Calculated properties

| compound | space group | functional | conduction-band effective mass [m_e] |
|---|---|---|---|
| Cs5As2Cl2 | Cmce | r2SCAN+rVV10 | 2.10 |
| YAc2MoO6 | P2_1/c | r2SCAN+U | 2.10 |
| BaHfOS2 | P4/mmm | DFT-r2SCAN | 0.31 |
| Na4NiRuO6 | C2 | r2SCAN+U | 15.00 |
| C14H14N8NiO2 | P2_1/c | r2SCAN+rVV10 | 12.00 |
| LiPmSe2 | R-3m | DFT-r2SCAN | 0.44 |
| C9H11MnN9O2 | C2/c | r2SCAN+rVV10 | 16.00 |
| BiInTe3 | P2_1/m | r2SCAN+rVV10 | 0.25 |